DFT results

* La2YRh4Sb3 (space group P-4m2), neutral Rh vacancy (site 2 of 3), 30-atom cell, from the pure elements: HSE06 (remark: doubtful: it includes the strain energy of another functional's geometry) defect formation energy 1.37 eV